[DFT (PBEsol)] Ga₂InP₃ (I4̄m2), using the InAl₂P₃ cell parameters: nearest-neighbor distance averaged over all atoms = 2.402 Å, average distance from the Ga site to its 4 nearest neighbors = 2.381 Å
[DFT (PBEsol)] CdSb2O6 (P-31m), on the lattice of PbSb2O6: nearest-neighbor distance averaged over all atoms = 2.082 Å, average distance from the Cd site to its 6 nearest neighbors = 2.509 Å
[DFT (PBEsol)] S₄SnTi (I4̄), using the ZrSnS₄ cell parameters: nearest-neighbor distance averaged over all atoms = 2.296 Å, average distance from the Ti site to its 4 nearest neighbors = 2.271 Å
[DFT (PBEsol)] CHf₂In (P6₃/mmc), using the Ti₂InC cell parameters: nearest-neighbor distance averaged over all atoms = 2.352 Å, average distance from the Hf site to its 3 nearest neighbors = 2.164 Å